Calculated properties

We ran hybrid DFT (HSE06) on Pb3Te2Br2 (C2/m) and found that its theoretical band gap is 1.62 eV. We ran DFT (LDA) on MoZrTi2O8 (P422) and found that its theoretical band gap is 0.00 eV. When ordered Hf0.5Ti0.5Rh3 (P4/mmm) ((001) biaxial strain, ε_∥ = +2.4%, ε_⊥ = 0) is calculated with r2SCAN+SOC, the theoretical band gap is 0.00 eV. We ran hybrid DFT (HSE06) on Cu4InGaAl2S8 (Amm2) ([100] axis strained uniaxially by +2%) and found that its theoretical band gap is 1.86 eV. We ran GLLB-SC on Sr2TaNO3 (Immm) and found that its theoretical band gap is 2.20 eV. We ran LC-ωPBE on C8H20AsLiO4 (C2/c) (at a pressure of 3 GPa) and found that its theoretical band gap is 6.50 eV. When unstrained LaNiAl (phase not stated) is measured, the band gap is 0 eV (a metal, no gap). When LaNiAl (P-62m) (+1.6% biaxial strain in the (0001) plane) is calculated with DFT (r2SCAN), the theoretical band gap is 0.00 eV. We ran hybrid DFT (HSE06) on α-USi2 and found that its theoretical band gap is 0.00 eV. When La2NiCuSi4 (Amm2) (+2.4% isotropic strain within the (001) plane) is calculated with vdW-DF3-opt2, the theoretical band gap is 0.00 eV. When Ru3Pt2Ni (P3m1) is calculated with hybrid DFT (HSE06), the theoretical band gap is 0.00 eV. In experiments on Ge3Bi2Te6 (R-3m) at ambient pressure, the band gap is 0.24 eV (0 K). We ran DFT (r2SCAN) on Ge3Bi2Te6 (R3m) (at a pressure of 4 GPa) and found that its theoretical band gap is 0.00 eV. We ran DFT (r2SCAN) on PdNi2InSb (P3m1) and found that its theoretical band gap is 0.00 eV.